First-principles data

formula, symmetry, case, method, remark, substitution energy [eV]
TiS3 (titanium trisulphide), #11, "Al substitutional on S (AlS) (site 2 of 3), 1 in 24", vdW-DF2, doubtful: it includes the strain energy of another functional's geometry, -0.01
In3Ga4P4As3, R3m, "Sn substituting for P (next to 4 In), 1 in 12", r²SCAN+rVV10, -, 2.06
LaYAgCu, P4mm, "Zn substituting for Cu, 1 in 8", vdW-DF2, doubtful: it includes the strain energy of another functional's geometry, -0.17
Mg3Cd3S4Te2, #156, "Bi substitutional on Te (BiTe) (next to 1 Cd and 3 Mg), 1 in 8", GGA-PBEsol, -, 2.14
C54 TiSi2, Fddd, "V substituting for Si, 1 in 24", HSE, -, 1.27
barium bismuth selenide (Ba4BiSe2), #141, "S substitutional on Se (SSe), 1 in 8", vdW-DF2, doubtful: it includes the strain energy of another functional's geometry, -0.34
LiLa2FeO6, R-3, "Sc substituting for Fe, 1 in 4", GGA-PBEsol, not the ground state, -1.31
Pd-Sn compound Pd5Sn2, #15, "Bi substitutional on Sn (BiSn), 1 in 8", MACE-MPA-0 (machine-learned potential), -, 0.79
palladium silver fluoride (PdAgF4), #15, "S substitutional on F (SF) (2-fold site), 1 in 16", r²SCAN+rVV10, -, 1.07
Ti3S4Se2, #156, "P substitutional on Se (PSe) (site 2 of 2), 1 in 8", HSE06+D3(BJ), -, 1.87
cubic pyrochlore calcium pyrotantalate, -, "Ge substitutional on O (GeO) (next to 4 Ca), 1 in 28", r²SCAN, -, 10.05
Cu3Au-type VIr3, -, "Nb substitutional on vanadium (Nb_V), 1 in 8", HSE, -, -0.57